Simulation summary

r2SCAN on HSE06 geometries predicts that the Scᵢ defect in c-silicon (charge +1, spin 1, about C3v symmetry, nucleus: Si with 4 Si at 2.32 to 2.49 Å and 1 Sc at 2.51 Å, 2.51 Å from the atom with the most spin, mean of 3 alike) (remark: the ground state is unsure) has a net unpaired spin inside the atomic Voronoi polyhedron of 0.039 electrons.